First-principles data

## amorphous Ge30S50Se20
r2SCAN+rVV10 results
remark: a learned potential made the glass
density: 3.106 g/cm³
Young's modulus: 14.9 GPa
mean coordination: 2.60
mean bond length: 2.268 Å
formation energy: -0.233 eV/atom

## melt-quenched amorphous B₀.₅Si₀.₅O₀.₇N₀.₇
r²SCAN results
remark: a learned potential made the glass
static dielectric constant: 5.26

## melt-quenched amorphous Se₄₈Te₂₇Ge₂₀Sb₅
r²SCAN results
remark: a learned potential made the glass
static dielectric constant: 13.0

## melt-quenched amorphous As₅₀Te₄₃Sn₇
r2SCAN with HSE06's shift results
remark: a learned potential made the glass
refractive index at 1550 nm: 4.603